Computed values

compound & symmetry & system & method & remark & total energy with respect to the I41md-ordered phase [meV/atom] \\
\hline
IrAlO4 & Pmmm & Pmmm order with 0% unlike pairs & HSE06 & doubtful: it includes the strain energy of another functional's geometry & 120.9 \\
orthorhombic O$_{4}$SnZr & Pmmm & - & LDA & doubtful: it includes the strain energy of another functional's geometry & -33.52 \\